S-decorated 52.2° Σ75 (3 -4 0)/(2 -11 10) asymmetric GB of CsCl-structured NiAl, lowest-energy structure located, 3.25 solutes per nm² / RPBE (remark: not checked against measurements; the solute changed the boundary's structure; counted from an added atom in the bulk, though it's lower there on a host's site) / segregation energy from an interstitial site in bulk NiAl (negative if bound) (mean per solute atom): -4.01 eV